Q: What does DFT-PBEsol give for the (11-20) surface of In2TeSe (space group R-3m) (6.4 Å film)?
A: The surface energy is 0.40 J/m².

Task: estimate the DFT (r2SCAN) result for Ru substituting for Ti in beta-Al2TiO5 (space group Cmcm) (1 in 6).
Answer: net spin moment of the cell 2 μB and largest spin moment on one atom 1.239 μB

Q: What does DFT (LDA) give for Si_Al (12-fold site) in tetragonal Al4Co (space group I4/mmm) (substitution level 1/36)?
A: The density of states within about 0.4 eV of the Fermi level is 0.457 states/eV per atom.

Q: What does hybrid DFT (HSE06) give for Al4PAs2Sb (space group I-42m)?
A: The mean electron mass is 0.26 electron masses.

Q: What does DFT (LDA) give for Bi substituting for Sn in SnGeN2 (space group Ima2) (1 in 8) (remark: doubtful)?
A: The net spin moment of the cell is 0.370 μB and the largest spin moment on one atom is 0.137 μB.

Q: What does DFT (r2SCAN) give for a (001) film of HfSnO4 (about 10 Å thick (on the ordered crystal's own axes), with S for the outermost O)?
A: The ionization potential is 6.97 eV.

Q: What does MS-B86bl give for V_S^{×} (site 1 of 3) in a sheet of Nb2PtS6 (27-atom supercell, referenced to the pure elements) (remark: doubtful: it includes the strain energy of another functional's geometry)?
A: The defect formation energy is 2.35 eV.

Q: What does BLYP give for a (110) slab of NbPdZn2 (≈8-Å-thick layer with the outermost Nb substituted by Ti, indices in the ordered crystal's lattice basis)?
A: The net moment is 0.11 μB per atom.

Q: What does vdW-DF-cx give for tetragonal Ac2H4S2Sr(100) (space group I4/mmm) (6.2 Å thick film)?
A: The ionization potential is 3.69 eV.

Q: What does r2SCAN+SOC give for the (100) surface of Hf2TaNbGe2 (space group Immm) (5.7 Å film) (remark: doubtful: it includes the strain energy of another functional's geometry)?
A: The surface energy is 2.45 J/m².

Task: estimate the DFT-PBEsol result for monoclinic AgBaI3 (space group C2/m).
Answer: volume 39.0 Å³ per atom

Task: estimate the mTASK result for monoclinic Ag2MgSSiTe3 (space group Cm).
Answer: mean electron mass 0.28 electron masses